DFT results

Formula & Symmetry & Method & Average volume per atom [A^3/atom] \\
\hline
sodium hydrosulfide (NaHS) & P21/m, No. 11 & DFT-LDA & 15.5 \\